| crystal | symmetry | method | result |
|---|---|---|---|
| Sr3Hg2 | P4/mbm | r2SCAN | C11 33.0 GPa; C12 20.2 GPa; C13 23.2 GPa; C33 30.4 GPa; C44 13.2 GPa; C66 8.1 GPa |
| LiGaV4O8 | I-4 | r²SCAN+U | hull distance 3 meV per atom; crystal density 4.68 g/cm³ |
| IrNaCs2F6 | Fm-3m, no. 225 | r2SCAN | number of electrons in occupied 5p states per Cs atom 5.9; VBM-referenced center of mass of the occupied Cs 5p partial DOS -7.26 eV; number of electrons in occupied 5d states per Ir atom 7.0; VBM-referenced center of mass of the occupied Ir 5d partial DOS -1.75 eV; number of electrons in occupied 2p states per F atom 5.7; VBM-referenced center of mass of the occupied F 2p partial DOS -4.64 eV |
| O3-RhNaO2 | R-3m, no. 166 | r2SCAN | effective hole mass parallel to the ab plane 5.0 m_e; mh* (∥ c) 17 m_e |
| Ga2LiNaSi4O12 | C2, no. 5 | r2SCAN | ΔHf -2.70 eV per atom |
| ZnNi3Co | P2_1/m, no. 11 | r2SCAN | product of resistivity and electron mean free path along the least favourable axis 11.1 ×10⁻¹⁶ Ω m²; degree of spin polarization of the current 75 % |
| WSnF5 | C2/c, no. 15 | r²SCAN+U | hull distance 25 meV per atom; crystal density 6.23 g/cm³ |
| NiCuGa | Cm | r2SCAN | bulk modulus B0 168 GPa |
| Sr2Ir3AuSn4 | P-4m2 | r2SCAN | color coordinate L* 79; redness (a*) -2; yellowness (b*) 6; metric chroma C*ab 6 |
| Cu2Ca3Ge3 | Cmcm, no. 63 | r2SCAN | C44 38.5 GPa; C55 51.6 GPa; C66 46.7 GPa |
| SrCuN | C2/c | HSE06 | theoretical energy gap 1.37 eV |
| ZnNi3Sc2 | P6_3/mmc, no. 194 | r2SCAN | product of resistivity and electron mean free path along the least favourable axis 17.0 ×10⁻¹⁶ Ω m² |